Simulation summary

## Co2Al5 (C2/m), (001) surface, 11.9 Å film
DFT (LDA) results
density of states within about 0.2 eV of the Fermi energy: 0.487 states/eV per atom

## fully lithiated graphite (LiC6), B-on-C substitution, 5.56% B
r2SCAN+D3(BJ) results
density of states within about 0.4 eV of the Fermi energy: 0.143 states/eV per atom

## PdP2 (C2/c), (001) surface plane, 5.0 Å film
DFT-PBEsol results
surface formation energy: 1.53 J/m2

## Ga3Al2Sb5 (Imm2), (100) surface plane, 4.3 Å film
DFT-r2SCAN results
nearest-neighbor distance averaged over all atoms: 2.609 Å
height difference between the highest and lowest nuclei in the film: 2.744 Å
shortest interatomic distance: 2.602 Å

## Na2PdC2 (P-3m1), Co-on-Pd substitution, 1 in 6
DFT-PBEsol results
unit-cell edge length a: 4.458 Å
lattice parameter c: 5.171 Å
⟨dNN⟩ (dopant site, 2-fold coordination): 1.875 Å
relative change in mean atomic volume: -0.754 %

## Bi2Sc2S3Te3 (Cm)
PBE+D3(BJ) results
calculated density: 6.088 g cm⁻³
nearest-neighbor distance averaged over all atoms: 2.721 Å
unit-cell edge length a: 19.74 Å
b-axis lattice constant: 4.015 Å
lattice parameter c: 6.880 Å
β (conventional cell): 99.15 degrees

## FeSi-type RuSi (P213), P substituting for Si, 1 in 16
DFT (LDA) results
remark: doubtful: it includes the strain energy of another functional's geometry
substitutional energy: 0.49 eV

## Sn3Ge4C3 (Cm)
DFT-PBEsol results
theoretical band-gap energy: 0.00 eV